{"formula": "Cu3Au-type NbIr3", "case": "point defect Co_Ir, with 16.7% cobalt", "xc": "HSE", "electronic DOS in a window of about ±0.4 eV centered on the Fermi energy [states/eV per atom]": 0.289}
{"formula": "L12 CrPt3", "sg": "Pm-3m", "case": "point defect Zn_Cr, sublattice concentration 1/8", "xc": "GGA-PBEsol", "electronic DOS in a window of about ±0.4 eV centered on the Fermi energy [states/eV per atom]": 1.064, "spin polarisation near the Fermi level [%]": 56.43, "total spin magnetic moment of the cell [μB]": 17.63, "max. atomic spin moment ms [μB]": 2.683}